Computed values

[PET-MAD-S 1.6 (machine-learned potential)] AlNO4 (P3121), sheared by +3% between the [0001] and [1-100] axes: strain-induced change in total energy = 1.524 meV per atom, τ_shear = 1.589 GPa
[MACE-MPA-0 (machine-learned potential)] Co8Mo2NbTa (P3m1), +1% uniaxial deformation along [1-100]: strain-induced change in total energy = 0.948 meV per atom, uniaxial stress (tension positive) = 2.415 GPa